Computed values

Crystal & Case & Theory & Remark & Energy of adsorption (negative = exothermic) [eV] \\
\hline
Si2H6 adsorbed on Si-terminated NbSi2(10-12) precovered with 6.5 Br per nm² & 1.53 nm² cell & rev-vdW-DF2 & this method missed its lab check on clean surfaces; the surface itself rearranges; an adsorbed state may be short-lived & -0.33 \\
ScBr$_3$ adsorbed on the C$_2$H$_5$-precovered (5.2 nm⁻²), Al/Sc-terminated Al$_3$Sc(111) surface & slab cell with a surface area of 1.16 nm² & r2SCAN+rVV10//rev-vdW-DF2 & the same calculation in rev-vdW-DF2 missed its lab check on clean surfaces & -1.47 \\